Task: estimate the DFT-PBEsol result for neutral antisite tellurium on the zinc sublattice (site 6 of 6) in ordered ZnS$_{0.5}$Te$_{0.5}$ (P3m1) (36-atom cell, chemical potentials of the pure elements).
Answer: formation energy 3.1 eV

Task: estimate the DFT-PBEsol result for a neutral vacant germanium site in NiPdGe (P4/nmm) (24-atom cell, chemical potentials of the pure elements).
Answer: formation energy 2.7 eV

Task: estimate the PBE+D3(BJ) result for the neutral selenium self-interstitial in ordered InSe$_{0.75}$S$_{0.25}$ (P3m1) (32-atom cell, chemical potentials of the pure elements).
Answer: formation energy 1.9 eV

Q: What does DFT-PBE give for a neutral W vacancy in AlWCN (P3m1) (36-atom cell, from the pure elements)?
A: The formation energy is 2.2 eV.

Q: What does DFT-PBE give for neutral interstitial hydrogen in ordered Ba$_{0.75}$Sr$_{0.25}$ (P6$_3$/mmc) (supercell of 24 atoms, under strontium-rich conditions) (remark: doubtful: it includes the strain energy of another functional's geometry)?
A: The formation energy is -1.1 eV.

Q: What does DFT-PBE give for the neutral tungsten self-interstitial in ordered W$_{0.25}$Mo$_{0.75}$S$_2$ (Pmm2) (24-atom cell, chemical potentials of the pure elements) (remark: doubtful: it includes the strain energy of another functional's geometry)?
A: The formation energy is 3.4 eV.

Q: What does optB88-vdW give for a neutral Nb-on-W antisite in NbW2MoSe8 (P-6m2) (36-atom cell, from the pure elements) (remark: doubtful: it includes the strain energy of another functional's geometry)?
A: The formation energy is -0.9 eV.

Task: estimate the DFT (LDA) result for neutral antisite indium on the gallium sublattice (site 1 of 3) in ordered In$_{0.5}$Ga$_{0.5}$As (P1) (24-atom cell, chemical potentials of the pure elements) (remark: doubtful: it includes the strain energy of another functional's geometry).
Answer: formation energy 0.2 eV